First-principles data

Formula, Space group, System, Method, Remark, Result
Na2SrMgBi2, P-4m2, -, AM05, -, lowest Γ-point phonon frequency excluding acoustic modes (imaginary reported as negative) 36.52 1/cm
Pb5SnTe6, C2/m, +2.25% biaxial strain in the (100) plane, DFT-HSE06, without LO-TO splitting, highest Γ-point phonon frequency 104 1/cm
BaIr2As2, I4/mmm, -, HISS, -, calculated Eg 0.0 eV
LiRuF6, "P312, no. 149", -, SevenNet-0 (machine-learned potential), -, shear modulus (VRH average) 8.50 GPa; Hill Young's modulus EH 22.76 GPa; single-crystal elastic constant C11 39.32 GPa; single-crystal elastic constant C12 17.05 GPa; single-crystal elastic constant C13 13.43 GPa; single-crystal elastic constant C33 45.62 GPa
Mo2IrRh, Cmmm, -, PET-OMat-S (machine-learned potential), -, lowest Γ-point phonon frequency excluding acoustic modes (imaginary reported as negative) 103.7 1/cm
SnMo3S5Te3, "P3m1, no. 156", -, HSE06+D3(BJ), -, bulk modulus K 53 GPa
OI2, I41/amd, -, HSE06+D3(BJ), doubtful, calculated Eg 0.4 eV
Sc3CuAl3Ge2, "P-62m, no. 189", -, LAK, doubtful, "near-Fermi-level density of states (DOS, window half-width ≈ 0.2 eV) 0.465 states/eV per atom"
GeSnS3Te, "P3m1, no. 156", "under biaxial strain of -1.5% in the (0001) plane, other dimensions fixed", rVV10, -, calculated Eg 0.0 eV
BaMgCO3F2, "P63/m, no. 176", -, DFT-PBEsol, -, static relative permittivity 12
Ge7S5SeTe, "R3m, no. 160", -, MACE-MPA-0 (machine-learned potential), -, single-crystal elastic constant C44 21.33 GPa; νH 0.307; polycrystalline longitudinal elastic wave velocity vl 3.513 km/s; vt (polycrystal) 1.852 km/s; Debye temperature derived from elastic moduli 218.2 K
ScBrI2, "Cm, no. 8", -, rVV10, -, shear modulus (VRH average) 3.81 GPa; Hill Young's modulus EH 10.20 GPa; νH 0.337